Q: What does SCAN+rVV10 give for zinc on the silver site in orthorhombic Al8Cu3Ag2 (space group Cmmm, orthorhombic) (1 of 4 replaced)?
A: The electronic DOS in a window of about ±0.4 eV centered on the Fermi energy is 0.262 states/eV per atom.